DFT results

Within PBEsol, the Ti_{i}^0 defect in Ti7MoC4 (R3m) (24-atom cell) is found to have a density of states within about 0.4 eV of the Fermi level of 0.619 states/eV per atom.

Within MS-PBEl, Sb2Se2Te (R-3m) is found to have a computed widest gap near the Fermi level of 0.440 eV and a computed gap between filled and empty levels of 0.440 eV.

Within r2SCAN, the Sb_{Se}^0 defect (site 1 of 2) in La4SnSbSe2 (P2/m) (32-atom cell) is found to have a mean outward shift of the defect site's first shell of neighbours of 0.043 Å and a largest shift of a host atom of 0.045 Å.

The Na_{Ca} defect (4-fold site) in Ca3SnF2 (Cmcm) (1 in 12) was studied in r2SCAN, where its lattice constant a equals 9.024 Å, its lattice constant b equals 11.39 Å, its lattice constant c equals 5.328 Å, its mean distance from the doped site to its 4 nearest neighbours equals 2.302 Å and its change in volume per atom equals -0.169 %.

Within optB86b-vdW, a neutral Li vacancy (site 2 of 2) in LiO (P-6m2) (48-atom cell, O-rich) (remark: doubtful: it includes the strain energy of another functional's geometry) is found to have a formation energy of 0.29 eV.

Within r2SCAN, the Zn_{Cr}^0 defect in ZnB2CrO6 (R-3) (40-atom cell, from the pure elements) is found to have a formation energy of 4.42 eV.

Within HISS, a film with its surfaces parallel to the (010) planes of Mg3In2Ga (about 14 Å thick ({110} on the underlying tetragonal axes)) (remark: doubtful) is found to have a density of states within about 0.2 eV of the Fermi level of 0.334 states/eV per atom.

Within SCAN, Br substituting for Te in wurtzite MgTe (P63mc) (1 in 18) (remark: doubtful) is found to have a net spin moment of the cell of 0.258 μB and a largest spin moment on one atom of 0.007 μB.